First-principles data

- hydroxylated monoclinic ZrO2(-111), with 4.5 bridging OH per nm², reaction O-H* + Ru(EtCp)2 → O-Ru(EtCp)* + EtCpH (Ru(EtCp)2 = bis(ethylcyclopentadienyl)ruthenium) at a full inhibitor layer of bis(dimethylamino)dimethylsilane (bound by SiMe2(NMe2)2 + H* → SiC4H12N* + C2H7N; 2.3 per nm²), 1.33 nm² cell, gas at 10 Pa: transition-state theory on ωB97M-V//r2SCAN+rVV10 (remark: not checked against measurements; from a constrained structure, not a true saddle; the reference layer relaxed to a lower form; with estimated vibrations) log10 of the forward rate constant from the adsorbed state (s⁻¹) at 250 °C -53.9
- bare TiN(100) slab, reaction [C4H7O]* + Ru(EtCp)2 → EtCp* + [C4H7O]Ru(EtCp)* (Ru(EtCp)2 = bis(ethylcyclopentadienyl)ruthenium) at a full inhibitor layer of butanal (bound by butanal → C4H7O* + ½ H2; 5.6 per nm²), less one molecule per cell,, 10 Pa gas pressure, 1.78 nm² cell: transition-state theory on optB88-vdW//r2SCAN+rVV10 (remark: not checked against measurements; from a constrained structure, not a true saddle; with estimated vibrations) log10 of the forward rate constant from the adsorbed state (s⁻¹) at 250 °C -27.3
- amorphous Al$_{2}$O$_{3}$ with 7.2 OH/nm², reaction Ru(cymene)(chd) → Ru(cymene)* + chd (Ru(cymene)(chd) = (1,3-cyclohexadiene)(p-cymene)ruthenium), 10 Pa gas pressure, 1.11 nm² cell: transition-state theory on optB88-vdW//r2SCAN+rVV10 (remark: r2SCAN+rVV10 missed its lab check on sticking probabilities; a lower path may exist; crowded by its periodic images; includes a surface proton's move; one patch of a glass that a learned potential made; the products lie above the transition state; the saddle may be that of another motion; the slab has a lower form; with estimated vibrations) log10 of the forward rate constant from the adsorbed state (s⁻¹) at 250 °C -1.5
- methylated a-SiO$_{2}$ (SiOCH model) with 2.8 Si-CH$_{3}$ and 1.4 OH per nm², reaction SiMe3(NHSiMe3) → hmds* + H* (by N-H scission, opening one of the surface's Si-O bonds; SiMe3(NHSiMe3) = hexamethyldisilazane), 10 Pa gas pressure, 1.45 nm² cell: transition-state theory on HSE06-D3(BJ)//r2SCAN+rVV10 (remark: r2SCAN+rVV10 missed its lab check on sticking probabilities; a higher saddle may lie on the way; one patch of a glass that a learned potential made; the saddle may be that of another motion; the slab may have a lower form; with estimated vibrations) log10 of the forward rate constant from the adsorbed state (s⁻¹) at 250 °C -8.5
- bare Cu(111), reaction [C5H7O2]* + Hf(NEtMe)4 → NEtMe* + [C5H7O2]Hf(NEtMe)3* (Hf(NEtMe)4 = tetrakis(ethylmethylamido)hafnium) at a full inhibitor layer of acetylacetone (enol) (bound by Hacac → C5H7O2* + ½ H2; 2.7 per nm²), 1.48 nm² cell, gas at 10 Pa: transition-state theory on optB88-vdW//r2SCAN+rVV10 (remark: not checked against measurements; from a constrained structure, not a true saddle; with estimated vibrations) log10 of the forward rate constant from the adsorbed state (s⁻¹) at 250 °C 3.5
- amorphous HfO$_{2}$ with 6.7 OH/nm², reaction HfCl4 → HfCl3* + Cl* at a full inhibitor layer of benzenethiol (bound by PhSH + OH* → C6H5S* + H2O; 4.2 per nm²), less one molecule per cell,, 10 Pa gas pressure, 1.19 nm² cell: transition-state theory on HSE06-D3(BJ)//r2SCAN+rVV10 (remark: not checked against measurements; one patch of a glass that a learned potential made; the top may be a constrained point on the way into the layer; with estimated vibrations) log10 of the forward rate constant from the adsorbed state (s⁻¹) at 250 °C 3.7
- amorphous MoO$_{3}$ with 4.1 × 10¹⁴ OH/cm² (model of Mo native oxide), reaction MoCl5 → MoCl4* + Cl* at a full inhibitor layer of ethanol (bound by EtOH + OH* → C2H5O* + H2O; 3.4 per nm²), less one molecule per cell,, 10 Pa gas pressure, 1.46 nm² cell: transition-state theory on optB88-vdW//r2SCAN+rVV10 (remark: not checked against measurements; from a constrained structure, not a true saddle; one patch of a glass that a learned potential made; the top may be a constrained point on the way into the layer; with estimated vibrations) log10 of the forward rate constant from the adsorbed state (s⁻¹) at 400 °C 6.9
- 2×1-reconstructed Si(100) with both atoms of each dimer terminated by one H apiece, reaction RuCp2 → Ru(C5H5)* + C5H5* (with further changes of bonds, opening one of the surface's Si-Si bonds; RuCp2 = bis(cyclopentadienyl)ruthenium), 10 Pa gas pressure, 1.18 nm² cell: transition-state theory on rev-vdW-DF2//r2SCAN+rVV10 (remark: this method missed its lab check on sticking probabilities; a higher saddle may lie on the way; other bonds change too; the saddle covers only part of the step; with estimated vibrations) log10 of the forward rate constant from the adsorbed state (s⁻¹) at 250 °C -10.1
- amorphous TiO$_{2}$ with 4.1 OH/nm², reaction MoF6 → MoF5* + F*, 10 Pa gas pressure, 1.46 nm² cell: transition-state theory on HSE06-D3(BJ)//r2SCAN+rVV10 (remark: r2SCAN+rVV10 missed its lab check on sticking probabilities; a lower path may exist; one patch of a glass that a learned potential made) log10 of the forward rate constant from the adsorbed state (s⁻¹) at 250 °C 10.3
- amorphous Si$_{3}$N$_{4}$ slab terminated by F (4.3 per nm²) and NH (4.3 per nm²), reaction Hf(NMe2)4 → Hf(NMe2)3* + NMe2* (opening one of the surface's Si-N bonds; Hf(NMe2)4 = tetrakis(dimethylamido)hafnium), 10 Pa gas pressure, 1.16 nm² cell: transition-state theory on optB88-vdW//r2SCAN+rVV10 (remark: r2SCAN+rVV10 missed its lab check on sticking probabilities; crowded by its periodic images; its edge-sharing tetrahedra may be unusually reactive; one patch of a glass that a learned potential made; the saddle may be that of another motion; the slab has a lower form) log10 of the forward rate constant from the adsorbed state (s⁻¹) at 250 °C 9.4
- bare W(110) surface, reaction Mo(NtBu)2(NMe2)2 → Mo(NtBu)(NMe2)2* + NtBu* (Mo(NtBu)2(NMe2)2 = bis(tert-butylimido)bis(dimethylamido)molybdenum) at a full inhibitor layer of aniline (bound by aniline → C6H6N* + ½ H2; 2.0 per nm²), 10 Pa gas pressure, 1.48 nm² cell: transition-state theory on optB88-vdW//r2SCAN+rVV10 (remark: not checked against measurements; an unconfirmed saddle; with estimated vibrations) log10 of the forward rate constant from the adsorbed state (s⁻¹) at 250 °C -14.1
- bare C54 TiSi$_{2}$(001) surface, reaction Hf(NMe2)4 → C8H23HfN4* + H* (by C-H scission; Hf(NMe2)4 = tetrakis(dimethylamido)hafnium) at a full inhibitor layer of butylphosphonic acid (bound by BuPO3H2 → PC4H10O3* + H*; 3.8 per nm²), 10 Pa gas pressure, 1.57 nm² cell: transition-state theory on rev-vdW-DF2//r2SCAN+rVV10 (remark: not checked against measurements; an unconfirmed saddle; the slab has a lower form; with estimated vibrations) log10 of the forward rate constant from the adsorbed state (s⁻¹) at 250 °C -8.5